Simulation summary

Compound; Space group; System; Theory; Remark; Isotropic hyperfine coupling to arsenic-75 [MHz]; ⁷⁵As anisotropic HFCC (A∥ − A_iso)/2 [MHz]
zinc-blende gallium arsenide; No. 216; H–vacancy defect pair (H(i)–V(Ga)), charge 0, spin 1, about Cs symmetry, nucleus: As with 3 Ga at 2.44 to 2.46 Å, with the most spin, mean of 2 alike; HSE06; "the ground state is unsure; the isotropic part lacks core polarization; in a test radical the isotropic part was over 25% off the all-electron value"; 157; 74.8
C; Fd-3m; As on C's site next to a vacancy of C, charge +1, spin 1, about D3d symmetry, nucleus: As with 6 C at 2.02 Å, part of the defect, 2.02 Å from the atom with the most spin; DD-PBE0 on HSE06 geometries; the isotropic part lacks core polarization; -207; 3.81